formula	space group	case	measured	method	remark	result
HfO2	No. 29	-	HfO2 (monoclinic, P21/c): band gap = 6.0 eV (approximate)	r2SCANh	-	calculated Eg 5.78 eV
Ga4C3	R-3m	-	-	PBEsol	-	mean atomic volume 12.3 Å³/atom
GaRh2Li	No. 225	lattice parameters set to LiRh2Al values	-	PBEsol+SOC	-	N(E) within ~0.2 eV of EF 0.763 states/eV per atom; mean Fermi speed 4.960 10⁵ m/s
Cs2SiS3	C2/m	-	-	r2SCAN+D4	without LO-TO splitting	top zone-centre optical mode 586 cm^-1
PtCo3Si8	No. 221	-	-	SCAN	doubtful: it includes the strain energy of another functional's geometry	enthalpy of mixing ΔH_mix from the Fm-3m end members CoSi2 and PtSi2 0.826 meV atom⁻¹
AlP	P42/mnm	-	AlP (F-43m): formation enthalpy = -166.5 kJ/mol (single crystal, 298 K)	SCAN+rVV10	-	formation enthalpy -0.66 eV atom⁻¹
TiCsO6Cl	No. 149	+2.4% equibiaxial strain in (0001), other strain components zero	-	PBEsol	-	elastic strain energy 13.24 meV atom⁻¹; average of the two in-plane principal stresses (tension taken as positive) 5.553 GPa
TiB	Pnma	-	resistivity = 40 μΩ cm (rhombic)	PBEsol	-	resistivity ρ at 300 K 15.2 μΩ cm
Mn2Al2SiGe	Imma	-	-	PBEsol	-	magnetic moment per atom 0.53 μB/atom
Rh2MoMg	No. 123	-	-	PBEsol	-	D_calc 9.326 g cm⁻³; mean nearest-neighbour (NN) spacing 2.681 Å; lattice parameter a 2.843 Å; lattice parameter c 7.184 Å; average Rh-site bond length (12 nearest neighbors) 2.745 Å
GaAs	-	+2% equibiaxial strain in (110), other strain components zero	-	r²SCAN	-	elastic strain energy 9.482 meV atom⁻¹; average of the two in-plane principal stresses (tension taken as positive) 3.321 GPa
MgZn2Se2Te	Cm	-	-	PBEsol	-	mean high-frequency relative permittivity 6.896; orientationally averaged refractive index in the long-wavelength limit 2.626
LiV3	No. 65	-	-	MS-B86bl	-	N(E) within ~0.2 eV of EF 1.037 states/eV per atom; mean Fermi speed 2.966 10⁵ m/s
Cu4Ag2Ca	No. 139	-	-	LDA	-	mean atomic volume 15.1 Å³/atom
Pd3Ag2AuO6	P2/m	-	-	r²SCAN	-	mean atomic volume 13.7 Å³/atom
MgZr2Sc	No. 119	-	-	r²SCAN	-	lowest Γ-point phonon frequency excluding acoustic modes (imaginary reported as negative) 84.52 cm^-1; phonon-limited basal-plane resistivity at 300 K 88.01 μΩ cm; c-axis resistivity due to electron-phonon scattering at 300 K 100.2 μΩ cm; electron-phonon coupling strength λ 0.958; 300 K electron mean free path 1.671 nm